Calculated properties

B2 VRu in Pm-3m by r2SCAN+rVV10 → DOS near EF (about ±0.4 eV) 1.551 states/eV per atom
Cu3La2MgZn4 in P-4m2 by r2SCAN+SOC → DOS near EF (about ±0.4 eV) 0.691 states/eV per atom